Simulation summary

- antipolar Pbca Hf₀.₅Zr₀.₅O₂ (001) slab in vacuum (6 cation layers), hkl relative to a 10.0 Å × 5.2 Å × 5.1 Å cell, alternating Hf and Zr cation planes, each surface covered with 2 H₂O per 53 Å² cell: r2SCAN+rVV10 (remark: not checked against measurements) out-of-plane distance between metal-ion layers 1 and 2, numbered from each free surface and averaged over the two 2.468 Å, out-of-plane distance between metal-ion layers 2 and 3, numbered from each free surface and averaged over the two 2.529 Å, out-of-plane distance between metal-ion layers 3 and 4, numbered from each free surface and averaged over the two 2.524 Å
- slab model of the monoclinic ZrO₂ (1̄01) surface (P21/c, free-standing, 3 cation layers), no adsorbates: r2SCAN+rVV10 (remark: not checked against measurements; the film left that phase as it relaxed, and what it became depends on the search) out-of-plane distance between metal-ion layers 1 and 2, numbered from each free surface and averaged over the two 1.685 Å
- slab model of the orthorhombic Pca21 HfO₂ (111) surface (free-standing, 5 cation layers), polar axis: c, cell: 1x2 (90 Å²), positive face: F⁻ added, negative face: F replaces O, 1 of each per cell: r2SCAN+rVV10 (remark: not checked against measurements) interlayer separation Δz between cation planes 1 and 2 (plane 1 at the positive polar surface) 2.946 Å, interlayer separation Δz between cation planes 2 and 3 (plane 1 at the positive polar surface) 2.944 Å, interlayer separation Δz between cation planes 3 and 4 (plane 1 at the positive polar surface) 2.948 Å, interlayer separation Δz between cation planes 4 and 5 (plane 1 at the positive polar surface) 2.933 Å
- a free-standing (10-10) film of 6 cation layers cut from wurtzite (P63mc) AlN, 2×1 cell, with 1 NH3 taken up on each face per 31 Å² cell: r2SCAN+rVV10 (remark: not checked against measurements) out-of-plane distance between metal-ion layers 1 and 2, numbered from each free surface and averaged over the two 2.689 Å, out-of-plane distance between metal-ion layers 2 and 3, numbered from each free surface and averaged over the two 2.685 Å, out-of-plane distance between metal-ion layers 3 and 4, numbered from each free surface and averaged over the two 2.686 Å